Computed values

compound & symmetry & case & functional & remark & result \\
\hline
Ga$_{6}$P$_{2}$As$_{3}$Sb & P$\bar{4}$m2 & +2% isotropic strain within the (001) plane & r²SCAN & - & energy relative to the unstrained cell 6.800 meV/atom; mean in-plane stress, positive in tension 2.329 GPa \\
Zr-Ti-Cu-In compound ZrTi$_{2}$CuIn$_{2}$ & I4/mmm & - & GGA-PBEsol & without LO-TO splitting & top optical phonon 254 cm⁻¹ \\
titanium vanadium silicide (Ti$_{3}$VSi$_{2}$) & Cmmm & - & r²SCAN & - & electron-phonon coupling constant λ 0.470; electrons' mean free path at 300 K 3.020 nm \\
Rh-Cu-Al compound RhCuAl$_{6}$ & Cmmm & - & PET-OMAD-S (machine-learned potential) & - & lowest optical phonon at the zone centre (negative if imaginary) 94.14 cm⁻¹ \\